HSE06-D3(BJ)//r2SCAN+rVV10 predicts that the reaction In(CH3)3(g) → In(CH3)2* + CH3* (dissociative adsorption) at two neighbouring rebonded atoms at a step's foot (bare Si and bare Si) on otherwise H-terminated Si(001)-(2×1) with rebonded SB steps (4.73 nm² cell) (remark: not checked against measurements) has an adsorption energy before reaction (negative if bound) of -0.88 eV and a reaction energy (from the separated reactants to the product) of -3.45 eV.